First-principles data

Formula, Symmetry, System, Method, Remark, Formation energy [eV per atom]
AgGaSO, P1, "P1 ordering, 55% unlike pairs", GGA-PBEsol, doubtful: a label or description may not fit the structure that was computed, -0.85
Mg2Hg2Zn3CuS8, Pm, -, optB88-vdW, doubtful: it includes the strain energy of another functional's geometry, -0.80